First-principles data

ωB97M-V//ωB97X-D3(BJ) run on gas-phase dissociation ZrCl4(OMe2)⁺ → ZrCl3(OMe2)⁺ + Cl (remark: not checked against measurements) finished: dissociation energy (T = 0 K) = 0.87 eV
r2SCAN+rVV10 with PBEsol's Born charges and ε∞ run on perovskite SrTiO₃ with 2 Nb substituting for Ti and 1 Sr vacancy per 4 formula units, lowest-energy config. found, stress = 0, SG C2, pseudocubic a ≤ b ≤ c, single domain, 0 K, const. strain (remark: this method missed its lab check; a very soft mode makes the permittivity uncertain along one axis; the cell is polar, so this may be a frozen ferroelectric's response; omits the quantum motion that keeps real SrTiO3 non-polar) finished: isotropic average of the static dielectric tensor = 290, εa(0) = 680, static permittivity εb = 111, static permittivity εc = 76.4
r2SCAN + a Boltzmann size-effect model run on antifluorite Ir₂P, (111)-oriented single crystal, current in the (111) plane at 90° to [101̄], completely diffuse boundary scattering at the surfaces (remark: not checked against measurements; its bulk resistivity comes from a calculation that missed its lab check; the lattice has imaginary phonons at 295 K in one or more functionals) finished: electrical resistivity as a 5 nm thin film at 295 K = 13.3 μΩ-cm, electrical resistivity as a 10 nm thin film at 295 K = 8.84 μΩ-cm, electrical resistivity as a 20 nm thin film at 295 K = 6.35 μΩ-cm
LAK + Boltzmann transport with a constant mean free path run on Hf2Rh [Fd-3m], r2SCAN structure (remark: the same calculation in r2SCAN missed its lab check; the mean Hall coefficient's sign depends on the scattering that is assumed; may not be converged) finished: nH(295 K) from the magnitude of the mean Hall coefficient = 27.6 ×10²² cm⁻³, Hall mobility at 295 K divided by the mean free path in nm = 0.101 cm²/(V s)
r2SCAN+rVV10 run on hydroxylated (101) surface of α-cristobalite SiO₂, 4.9 OH nm⁻², all single silanols, reaction O-SiH(NMe2)2* + H → O-Si(NMe2)2* + H2 (hydrogen abstraction by a radical; following O-H* + SiH(NMe2)3 → O-SiH(NMe2)2* + HNMe2; the grafted Si is bonded to one O of the surface), in-plane supercell area 1.63 nm² finished: zero-point vibrational energy (ZPVE) correction to the barrier height, measured from the adsorbed state = -0.05 eV, ZPE correction to the apparent activation barrier, measured from the separated reactants = -0.04 eV, ZPE shift of the initial-state adsorption energy (before reaction) = 0.01 eV, ΔZPE of reaction (separated reactants → separated products) = 0.02 eV
ωB97M-V//ωB97X-D3(BJ) run on dissociative attachment process e + GaH₂(OH₂) → H⁻ + GaH(OH₂) in the gas phase (remark: not checked against measurements) finished: thermochemical threshold Eth(0 K) = 0.97 eV
r2SCAN+rVV10//rev-vdW-DF2 run on bond-breaking step that turns adsorbed C₂H₂ into adsorbed CHC plus hydrogen adatom on Al/Ni-terminated NiAl(110) (remark: not checked against measurements) finished: reaction energy for separately adsorbed reactants and products = 0.38 eV
a collision-limit estimate on CCSD(T)//PBE0-D3(BJ) with Lindemann falloff run on gas-phase reaction Sc(Me-amd)Cp2 → ScCp2 + Me-amd, Me-amd: N,N'-dimethylacetamidinate (remark: not checked against measurements; the program warned about an electronic state) finished: log k upper limit (base 10, k in s⁻¹) at 300 °C and 100 Pa N₂ = -23.0
r2SCAN+rVV10 run on a single Ru adatom on Ta(110) with Pt in a quarter of its top layer (remark: this method missed its lab check on metal adatoms; the added element's arrangement is assumed) finished: adsorption energy relative to the free atom (negative = bound) = -6.345 eV
rev-vdW-DF2//r2SCAN+rVV10 run on amorphous Al2O3 with 7.2 OH per nm², reaction O-H* + Ru(tmm)(CO)3 → O-Ru(CO)3(tmm·H)* (Ru(tmm)(CO)3 = tricarbonyl(trimethylenemethane)ruthenium) at a full inhibitor layer of aniline (bound by aniline + OH* → C6H6N* + H2O; 4.5 per nm²), less one molecule per cell,, 1.11 nm² cell (remark: not checked against measurements; a surface atom is drawn up, over an unknown barrier; from a constrained structure, not a true saddle; one patch of a glass that a learned potential made; the slab has a lower form) finished: energy of the transition state with respect to the separated reactants = 3.29 eV, activation energy Ea referenced to the adsorbed state = 3.72 eV, ETS(inhibited) − ETS(uninhibited), each at its best site = 2.60 eV
HSE06+rVV10 on r2SCAN+rVV10 geometries run on individual Pt atom on a free-standing 1H-MoSe₂ monolayer in which O occupies one Se site of the upper Se plane (remark: not checked against measurements) finished: through-layer migration barrier for an atom landing on the upper face, relative to its landing site = 1.67 eV, through-sheet diffusion barrier from below, starting at the landing site = 1.95 eV
PBEsol ΔSCF on r2SCAN+rVV10 geometries run on bare Ru(0001), Sn atom (in C6H18N3Sn; bonded to 3 N, and to Ru of the surface) of reacted Sn(NMe2)4 (split into C6H18N3Sn (on Ru) and C2H6N (on Ru)), coverage 0.99 per nm² (remark: not checked against measurements; other products may be lower) finished: core-level Sn 3d5/2 binding-energy shift (relative to Sn bonded to 4 N in gaseous Sn(NMe2)4, after adding the adsorbate-free surface's work function) = -0.66 eV
rev-vdW-DF2 on r2SCAN+rVV10 geometries run on methylated silica glass (SiCOH) with three Si atoms for every two methyl groups (simulation cell Si₂₇C₁₈O₄₅H₅₄), reaction Si-O + CH3OH → Si-OCH3 + H-O of one molecule with one Si-O bond, site selected as typical, Si–O distance 1.62 Å, first shell of 3 O and 1 C for the attacked Si and 2 Si for the leaving O, Si–O–Si = 150° (remark: barely checked against measurements; the glass is a bond-switching model; probably about 0.2 eV too low, to judge by coupled cluster on molecules) finished: E(TS) − E(free molecule) − E(empty glass) = 1.28 eV, ΔE‡ relative to the molecule's lowest minimum beside the bond = 1.63 eV
ωB97M-V/SMD//B3LYP-D4 with no outer waters run on aqueous [Ru(P₂O₇)(H₂O)₄]⁻ ion, octahedral, doublet, ligand bound by 2 phosphoryl O; ligand, in any protonation state: pyrophosphate finished: energy of the highest occupied molecular orbital = -9.124 eV, lowest unoccupied molecular orbital (LUMO) energy (state may be diffuse) = -0.706 eV, implicit-solvent free energy of solvation = -580.7 kJ mol⁻¹, μ (center-of-mass origin) = 33.11 D
r²SCAN run on amorphous In-Ga-Zn oxide (In:Ga:Zn = 2:1:2), H atom (neighbours Ga at 1.74 Å (which has 4 O), Ga at 1.76 Å (4 O); nearest O at 2.35 and 2.40 Å) at interstitial H (charge -1; as H on metal; nearest metals Ga at 1.7 Å, Ga at 1.8 Å, In at 2.7 Å, Zn at 3.0 Å and Ga at 3.3 Å) (remark: such values missed their lab check, which had only other elements; a learned potential made the glass; usually not the lowest form at this charge) finished: ²H quadrupolar coupling constant (C_Q) = -0.045 MHz, asymmetry parameter of the nuclear quadrupole interaction = 0.84
PBEsol + Boltzmann transport run on (010) surface of MnP-type PtSi after random deposition of 15.0 O atoms per nm² and annealing, mean value from 2 model surfaces, 134 Å² per periodic surface cell (remark: the same calculation in r2SCAN missed its lab check on pure metals) finished: drift-momentum loss fraction 1 − p on electron scattering (specular = 0) = 0.754, direction-averaged (ρ − ρ_bulk)·d per surface of a thick film = 22.58 μΩ cm nm, thickness-normalised excess resistivity Δρ·d for one surface of a thick film, current in the [100] direction = 21.35 μΩ cm nm, thickness-normalised excess resistivity Δρ·d for one surface of a thick film, current in the [001] direction = 23.79 μΩ cm nm
r2SCAN+rVV10 run on wurtzite-structure Al₀.₈₃Sc₀.₁₇N with 16.7% of its cation sites occupied by Lu, fully relaxed, one Al₃₂Sc₈Lu₈N₄₈ SQS, uniform switching through the layered hexagonal (P6_3/mmc) structure finished: anion switching displacement relative to the cations (mean) = 1.078 Å, path-averaged dynamical charge of the anion = -3.00 e
transition-state theory on optB88-vdW//r2SCAN+rVV10 run on clean C54-TiSi₂(001), reaction RuCpEt(CO)2 → Ru(C5H5)Et(CO)* + CO* (RuCpEt(CO)2 = dicarbonyl(cyclopentadienyl)(ethyl)ruthenium), lateral cell area 1.57 nm², under 10 Pa of gas (remark: r2SCAN+rVV10 missed its lab check on sticking probabilities; a higher saddle may lie on the way; includes a rearrangement of the surface; other bonds change too; the adsorbed molecule has a nearly broken bond; the product can fall back, so it assumes a further step that takes 1 s; the slab has a lower form) finished: log10 of the net rate per site in s⁻¹ at 150 °C, for this reaction in the absence of competing ones = 0.2, log10 of the net rate per site in s⁻¹ at 250 °C, for this reaction in the absence of competing ones = 0.1, log10 of the net rate per site in s⁻¹ at 350 °C, for this reaction in the absence of competing ones = 0.1, log10 of the net rate per site in s⁻¹ at 450 °C, for this reaction in the absence of competing ones = -1.0
PBEsol on r2SCAN+rVV10 geometries run on rutile TiO2 with 2 Sc for Ti and 1 O vacancy in 8 formula units, lowest arrangement found, (110) film clamped to the lattice of RuO2, space group Imm2, the ideal rutile cell's axes a ≤ b (remark: not checked against measurements; for one orientation of the dopants) finished: mean O Born charge Z* parallel to a = -2.67 e, average Born effective charge of O along the b axis = -2.67 e, mean Z*cc(O) = -3.04 e
transition-state theory on rev-vdW-DF2//r2SCAN+rVV10 run on clean Mo(110) surface, reaction AlMe3 → C3H8Al* + H* (by C-H scission; AlMe3 = trimethylaluminium), lateral cell area 1.12 nm², under 10 Pa of gas (remark: this method missed its lab check on sticking probabilities; a lower path may exist; a lower, reacted state exists; with estimated vibrations) finished: log10 of the net rate per site in s⁻¹ at 150 °C, for this reaction in the absence of competing ones = 4.5, log10 of the net rate per site in s⁻¹ at 250 °C, for this reaction in the absence of competing ones = 4.4, log10 of the net rate per site in s⁻¹ at 350 °C, for this reaction in the absence of competing ones = 4.4, log10 of the net rate per site in s⁻¹ at 450 °C, for this reaction in the absence of competing ones = 4.4
HSE06 on r2SCAN geometries run on amorphous InGaZnO4 of low density (5.53 g/cm³), Ga atom (bonded to 4 O; 3.87 Å from the defect) at an O vacancy holding one H (charge +1; as H on metal; the missing O was bonded to 1 In, 1 Ga and 1 Zn; nearest metals Zn at 1.9 Å, In at 2.1 Å, Ga at 2.7 Å, Zn at 3.4 Å and Zn at 3.4 Å) (remark: such values missed their lab check; a learned potential made the glass; includes a lasting rearrangement of the glass) finished: C_Q (e²qQ/h) of ⁷¹Ga = 17.3 MHz
LAK + Landauer transport run on B at the symmetric Σ9 (221)[11̄0] tilt GB in Ir (fcc), solute in interstitial positions, 2.25 per nm² of boundary area (remark: the same calculation in r2SCAN missed its lab check on pure metals' clean boundaries; may not be converged) finished: solute-induced increase in specific grain boundary resistance = 0.037 fΩ m², specific resistance = 0.711 fΩ m², mean probability of electron backscattering at the interface = 57.8 %, G/A (Landauer) = 0.8128 ×10¹⁵ S/m²
r2SCAN on HSE06 geometries run on m-ZrO₂, substitutional Al impurity at the Zr site (AlZr), charge 0, spin 1/2, about C1 symmetry, nucleus: O with 3 Zr at 2.05 to 2.20 Å, 2.77 Å from the atom with the most spin (remark: a lower, rearranged state exists; in a test radical the isotropic part was over 25% off the all-electron value) finished: Fermi contact hyperfine coupling a_iso of ¹⁷O = -10.8 MHz, ¹⁷O dipolar hyperfine coupling T (A∥ = a_iso + 2T) = -8.75 MHz
PBE0-D3(BJ)/SMD//B3LYP-D4 with no outer waters and a literature proton hydration energy run on the aqueous equilibrium [AuCl(H2O)] ⇌ [AuCl(OH)]⁻ + H⁺ (remark: the same calculation in ωB97M-V/SMD missed its lab check; the method's mean absolute error on like measurements is 4.1 log units) finished: pK_a at 25 °C = 7.1
scalar-relativistic MP2 run on isolated neutral Rh–Ba atom pair, ΔE = E_pair − ΣE_atom, lowest electronic state identified (remark: not checked against measurements) finished: interatomic potential energy U(r) at r = 0.6 Å = 1925.3 eV, interatomic potential energy U(r) at r = 0.8 Å = 683.4 eV, interatomic potential energy U(r) at r = 0.9 Å = 431.2 eV, interatomic potential energy U(r) at r = 1 Å = 267.9 eV, interatomic potential energy U(r) at r = 1.1 Å = 165.5 eV, interatomic potential energy U(r) at r = 1.2 Å = 101.6 eV
DFT-LDA run on wz-AlN:Zn,Ge with 4.17% Zn and 4.17% Ge as percentages of all cation sites, cell and ions relaxed to zero stress, single Al₄₄Zn₂Ge₂N₄₈ SQS cell finished: ε⊥^S (static, E ⊥ c) = 8.25, clamped static relative permittivity along the c axis = 9.70
transition-state theory on HSE06-D3(BJ)//r2SCAN+rVV10 run on Si(100)-(2×1):Cl with one Cl per dimer atom, reaction MoO2Cl2 → MoO2Cl2(Cl)* (in which the surface's Si-Cl bond parts, with what it took from the surface in brackets), lateral cell area 1.18 nm², under 10 Pa of gas (remark: r2SCAN+rVV10 missed its lab check on sticking probabilities; the product can fall back, so it assumes a further step that takes 1 s) finished: log10 of the net rate per site in s⁻¹ at 150 °C, for this reaction in the absence of competing ones = -8.4, log10 of the net rate per site in s⁻¹ at 250 °C, for this reaction in the absence of competing ones = -9.5, log10 of the net rate per site in s⁻¹ at 350 °C, for this reaction in the absence of competing ones = -10.2, log10 of the net rate per site in s⁻¹ at 450 °C, for this reaction in the absence of competing ones = -10.7
HISS run on monoclinic HfO₂, substitutional Ir impurity at the Hf site (IrHf), spin-polarized, total moment 0 μB at charge state -5 and 1 μB at charge state -6, not the lowest-energy structure but a metastable one at charge state -5 (remark: the same atoms are lower as another defect; an unsure charge correction; such values missed their lab check) finished: lattice relaxation energy in charge state -5, starting from the relaxed structure of charge state -6 = 1.48 eV, Huang-Rhys parameter for charge state -5, from the relaxed geometry of charge state -6 = 50, effective phonon energy at charge -5, -5/-6 configuration coordinate = 26 meV, effective phonon energy at charge -6, -5/-6 configuration coordinate = 21 meV
B2GP-PLYP-D3(BJ)//ωB97X-D3(BJ) run on gas-phase ion-pair formation e⁻ + Hguan → CH3CHNC(N(CH3)2)NHCH(CH3)2⁺ + CH3⁻ + e⁻, parent molecule: N,N'-diisopropyl-N'',N''-dimethylguanidine (remark: not checked against measurements) finished: thermochemical threshold Eth(0 K) = 7.77 eV
r²SCAN run on wurtzite InN [P63mc], interstitial Ru finished: Q_Bader(Ru), q = +4 = 0.92 e, Q_Bader(Ru), q = +3 = 0.69 e, Q_Bader(Ru), q = +2 = 0.62 e
RPBE run on Al segregant at the coincidence interface between Mo(110) and β-Si₃N₄(0001), interfacial solute density of one atom per 1.05 nm², 15:2 surface cells in coincidence at 19.5°, Si₃N₄ side strained by 3.6% and 1.5% (remark: the same calculation in r2SCAN missed its lab check; an idealized interface, with no sites tried inside the Si3N4; the fracture surfaces are metastable; includes a transfer of charge that parted faces wouldn't have) finished: Rice-Wang strengthening energy per solute atom (positive = strengthening, negative = embrittling), solute remaining on the Si₃N₄ surface = -2.10 eV
ωB97M-V//ωB97X-D3(BJ) run on the gas-phase dissociation GaCpCl2 → GaCl2 + Cp (remark: not checked against measurements) finished: 0 K bond dissociation energy = 2.58 eV